Computed values

- HgZn5Te6 (No. 156): PBEsol electron effective mass m* 0.06 m0
- Li7TaO6 (No. 146), (10-10) plane strained biaxially by +0.5%: LDA (remark: doubtful: the differences between the cells may be largely numerical noise or rounding) electron effective mass m* 2.24 m0
- ordered Rb1.5KLi0.5As (No. 166): r2SCAN electron effective mass m* 0.18 m0
- CaLa2O4 (No. 227): TPSS electron effective mass m* 0.90 m0
- C10H24Cu2N4O8 (No. 2), at 2 GPa: HSE06+D3(BJ) (remark: not the ground state; doubtful) electron effective mass m* 4.95 m0
- BeAs2 (No. 15), (001) plane strained biaxially by +0.8%: LAK electron effective mass m* 0.28 m0
- InAl5P2As4 (No. 156), at 1 GPa: HSE06 electron effective mass m* 0.33 m0
- Ge2N2O (No. 36), uniaxial strain ε = -1% along [010]: mBJ electron effective mass m* 0.39 m0
- Mg4SnSe5 (No. 166): r2SCAN electron effective mass m* 0.29 m0
- CaInAlSe4 (No. 82): r2SCAN electron effective mass m* 0.33 m0
- SnPt2Se6 (No. 12): r2SCAN+D3(BJ) electron effective mass m* 0.42 m0
- CdAl2Se4 (No. 82), fixed CdAl2S4 cell: r2SCAN electron effective mass m* 0.26 m0
- TeSO4 (No. 15), at 4 GPa: r2SCAN+D3(BJ) (remark: doubtful) electron effective mass m* 1.18 m0
- PbZrO3 (Amm2), +3% shear strain between [100] and [010]: PBEsol electron effective mass m* 0.34 m0
- W3CrO12 (No. 8): r2SCAN (remark: doubtful: the cells may differ in a second way, such as a distortion that only some of them made, so their differences needn't come from the stated change) electron effective mass m* 0.93 m0
- ScHSSe (No. 36): AK13 electron effective mass m* 1.73 m0